First-principles data

Task: estimate the MACE-MPA-0 (machine-learned potential) result for LiHg2TlSe2S2 in C2, #5.
Answer: formation energy -0.41 eV per atom